r2SCAN predicts that Li2Ni12P7 (lithium nickel phosphide) in P-6 has an E_form of -0.61 eV/atom. r2SCAN predicts that RbTeF6 in R-3m has a mean Bader charge on rubidium atoms of 0.94 e, a mean Bader charge on tellurium atoms of 3.22 e and a mean Bader charge on fluorine atoms of -0.69 e.